{"compound": "Fe3 Pt1", "space_group": "#194", "method": "MEAM (force field)", "compression modulus [GPa]": 200}
{"compound": "Br1 Ca2 Cl1 F1 H1", "space_group": "#24", "method": "HSE06+D3(BJ)", "compression modulus [GPa]": 41}
{"compound": "SrCa2Au3", "space_group": "P4/mmm", "system": "(101) surface, 10.3 Å film", "method": "rev-vdW-DF2", "remark": "doubtful: it includes the strain energy of another functional's geometry", "surface formation energy [J m-2]": 0.91}
{"compound": "Co1 Zn4 Zr1", "space_group": "#51", "system": "neutral Zn-site vacancy (next to 2 Co), 24-atom cell, from the pure elements", "method": "r2SCAN+rVV10", "ΔEf [eV]": 1.35}
{"compound": "Cr2 Nb1 Ta2 Ti3 W8", "space_group": "#6", "method": "HSE", "remark": "doubtful: it includes the strain energy of another functional's geometry", "formation energy per atom [eV/atom]": 0.19}
{"compound": "Al1 Ba1 Ga1", "space_group": "#129", "method": "r²SCAN", "remark": "doubtful: the k-mesh, or the interpolation on it, may be too coarse", "a-axis length [Å]": 4.479, "c-axis length [Å]": 8.365}
{"compound": "monoclinic tungstic oxide", "space_group": "#14", "system": "Si on the W site (site 2 of 2), 1 in 8", "method": "GGA-PBEsol", "substitution energy E_sub [eV]": 3.55}
{"compound": "In2 Ir1 O6", "space_group": "#136", "method": "MACE-MPA-0 (machine-learned potential)", "compression modulus [GPa]": 152}